DFT (r2SCAN) predicts that a perfect crystal of fcc Ir (pulled normal to (210) at 0 K with the lateral lattice held and no shear, in its smallest cell, which allows no slip) has a σ̄_lat at peak normal stress, tension positive of 28.2 GPa.